Relaxed structures from a DFT study of the gas-phase ligand exchange RhCl3 + Si(CH3)3(N(CH3)2) → Rh(N(CH3)2)Cl2 + SiCl(CH3)3

They can include metastable forms and fragments. Learned potentials proposed many of the starting structures.

The reactants' complex (5 C, 3 Cl, 15 H, 1 N, 1 Rh and 1 Si atoms, singlet), relaxed in ωB97X-D3(BJ):
26
pbc="F F F"
Rh -1.911 -0.85 0.508
Cl -3.423 -1.211 -1.084
Cl -2.976 1.063 1.213
Cl -1.051 -2.99 0.372
C -1.041 1.315 -1.236
H -1.985 1.171 -1.776
H -0.272 1.715 -1.915
H -1.217 2.007 -0.409
N -0.575 -0.003 -0.726
C -0.229 -0.85 -1.901
H 0.583 -0.353 -2.456
H 0.083 -1.844 -1.576
H -1.114 -0.947 -2.54
Si 0.73 0.094 0.55
C -0.126 -0.217 2.194
H 0.633 -0.727 2.81
H -0.437 0.723 2.667
H -0.979 -0.926 2.308
C 2.037 -1.173 0.214
H 2.805 -1.086 1
H 2.532 -1.011 -0.755
H 1.626 -2.192 0.245
C 1.45 1.807 0.561
H 1.897 2.07 -0.41
H 0.708 2.574 0.827
H 2.254 1.84 1.315
